First-principles data

At the DFT (r2SCAN) level, MgZnO2 (Pmc21) with Zr replacing 6.25% of the Mg atoms, i.e. 1.3×10²¹ Zr atoms per cm³ (atomically ordered alloy, neutral dopants on a regular lattice, r2SCAN cell of the dopant-free crystal, SOC off) (remark: not checked against measurements) shows a band center of the second-lowest Zr d-derived conduction-band level relative to E_VBM of 5.81 eV, an E − E_V at the bottom of the second-lowest Zr d conduction-band level of 5.45 eV, a top of the second-lowest Zr d level in the conduction band above the valence band edge of 6.46 eV, a filling of the second-lowest zirconium d level in the conduction band of 0.0 % and a second-lowest Zr d conduction-band level weight on Zr of 41 %.